Within r2SCAN, an O interstitial in Ba10K2O19Si4 (P4/m) is found to have a volume that one added O atom takes up of -3.6 Å³ and a change of the cell's net moment with one O atom added of 2 μB. Interstitial O in Rb18Ti4O17 (P-1) was studied in r2SCAN, where its volume that one added O atom takes up equals -7.3 Å³ and its change of the cell's net moment with one O atom added equals 2 μB. An O interstitial in O5Sr2Zn3 (Immm) was studied in r2SCAN, where its volume that one added O atom takes up equals 5.7 Å³ and its change of the cell's net moment with one O atom added equals 0.00 μB. Within r2SCAN, O at an interstitial site in B12Nb11W (Pm) is found to have a volume that one added O atom takes up of 9.7 Å³ and a change of the cell's net moment with one O atom added of 0.00 μB.